- LaCo2Ga5 (Immm), (100) surface, 9.9 Å film: PBEsol work function 4.3 eV
- Mn-Co compound MnCo4 (I4/m, tetragonal), (110) slab, t_film = 3.9 Å: r2SCAN work function 4.7 eV
- Mo-Pd compound MoPd12 (Im-3, cubic), (001) slab, t_film = 7.3 Å: PBEsol work function 5.1 eV
- Ir-Pd compound IrPd5 (P-6m2, hexagonal), (11-20) slab, t_film = 5.5 Å: LDA work function 5.3 eV
- Hf2S3 (hafnium sulfide), film with its surfaces parallel to the (010) planes, thickness ~11 Å, O replacing the outermost S atoms: PBEsol work function 3.1 eV
- Mg-La-In compound Mg2La3In (P4/mmm, tetragonal), (110) slab, t_film = 5.5 Å: r²SCAN+rVV10 work function 3.5 eV
- Ag-Cu-Au-Sn compound AgCuAu2Sn2 (Immm, orthorhombic), (100) slab, t_film = 7.9 Å: PBEsol work function 4.4 eV
- MoPt2SiGe2 (Pmc2_1, orthorhombic), (110) slab, t_film = 9.9 Å: r²SCAN+rVV10+SOC work function 4.9 eV
- MgPdF4 (Cmmm), (010) surface, 13.3 Å film: HISS work function 5.8 eV
- Sc-Ag-Sn compound ScAgSn (P-6m2, hexagonal), (11-20) slab, t_film = 11.7 Å: PBEsol work function 4.3 eV
- MoReSe4 (Pmmn), sheet, 4 layers: HISS work function 4.5 eV
- PtGe2, (110) film, about 11 Å thick, with Ir for the outermost Pt: r2SCAN work function 4.8 eV
- ZrNiSi (zirconium nickel silicide) (P4/nmm, tetragonal), (001) slab, t_film = 6.3 Å: r2SCAN work function 2.9 eV
- MgZrSb (magnesium zirconium antimonide), film with its surfaces parallel to the (100) planes, around 11 Å in thickness, indices relative to the ordered structure's axes, outermost Mg exchanged for In: LDA work function 4.2 eV
- Hf-Ru-Au compound Hf2RuAu6 (C2/m, monoclinic), (001) slab, t_film = 12.4 Å: r²SCAN+SOC work function 4.7 eV
- CaY2Pd (P4/mmm), (110) surface, 5.0 Å film: PBEsol work function 2.9 eV
- CoCrAs2 (cobalt chromium arsenide) (Pmn2_1, orthorhombic), (100) slab, t_film = 3.5 Å: PBEsol work function 5.0 eV
- Co-Pt-Pd compound Co3PtPd2, film with its surfaces parallel to the (100) planes, around 11 Å in thickness, indices relative to the ordered structure's axes, outermost Pd exchanged for Ir: r2SCAN work function 5.1 eV
- GdP (gadolinium phosphide) (Fm-3m, cubic), (001) slab, t_film = 11.3 Å: PBEsol+SOC (remark: doubtful) work function 3.9 eV
- PbSn4Se5 (lead tin selenide) (C2/m, monoclinic), (100) slab, t_film = 18.3 Å: LDA (remark: doubtful: the cells may differ in a second way, such as a distortion that only some of them made, so their differences needn't come from the stated change) work function 4.8 eV
- Au2GeBi2 (P-1), (010) surface, 12.0 Å film: HLE17 work function 4.8 eV
- MnGaB (Cmmm), (110) surface, 8.3 Å film: HSE06 (remark: doubtful) work function 4.4 eV
- Ba2Sr3Pd (Immm), (100) surface, 4.4 Å film: r2SCAN work function 2.5 eV
- Sr-Ag-In compound Sr3AgIn, film with its surfaces parallel to the (001) planes, t_film ≈ 11 Å, surface ∥ parent {110}_tet: HISS work function 3.0 eV